First-principles data

compound & symmetry & system & method & remark & result \\
\hline
hexagonal Hf₄SbAs₂P & P6̄m2, hexagonal & Ag on the Sb site (AgSb), 1 out of 4 & r2SCAN meta-GGA & - & substitution energy 2.18 eV \\
orthorhombic Lu₂S₂Te(010) slab & Immm, orthorhombic & thickness t = 5.2 Å & r2SCAN meta-GGA & - & surface energy 0.41 J/m² \\
monoclinic Sn₄CdHgSe₂Te₄ & C2, monoclinic & - & DFT-LDA & doubtful: it includes the strain energy of another functional's geometry & energy of formation -0.24 eV per atom \\
monoclinic AlTaSeS₃ & C2/m, monoclinic & - & rev-vdW-DF2 & - & energy of formation -0.99 eV per atom \\
trigonal Na₂CdSTe(112̄0) slab & P3m1, trigonal & thickness t = 4.6 Å & r2SCAN+SOC & doubtful: it includes the strain energy of another functional's geometry & surface energy 0.31 J/m² \\
rhombohedral RaWF₆(112̄0) slab & R3̄m, rhombohedral & thickness t = 3.8 Å & r2SCAN meta-GGA & - & surface energy 0.32 J/m² \\
anti-bixbyite Zn₃N₂ & - & Fe on the Zn site (FeZn), 1 out of 24 & r2SCAN+rVV10 & - & net spin moment of the cell 4.074 μB; largest spin moment on one atom 3.220 μB \\
wurtzite MgTe & - & Cr on the Mg site (CrMg), 1 out of 18 & PBEsol+DMFT & - & largest lasting moment of a d shell in the paramagnet 4.029 μB; largest instantaneous moment of a d shell 4.096 μB \\
K2Au4AsPSe8 & P222 & - & SevenNet-l3i5 (machine-learned potential) & doubtful: it relaxed to a cell whose proportions differ from the given one's by over 8% & volume 30.3 Å³ per atom \\
cubic NbCr(110) slab & Pm3̄m, cubic & thickness t = 6.5 Å & rVV10 & - & work function 4.76 eV \\
TiAlV2C4 & C2/m & (010) surface, 5.9 Å film & MACE-MPA-0 (machine-learned potential) & - & surface energy 2.32 J/m² \\
monoclinic SrCa₄S₅ & C2/m, monoclinic & - & PET-MAD-S 1.6 (machine-learned potential) & without LO-TO splitting & top optical phonon 284 cm⁻¹ \\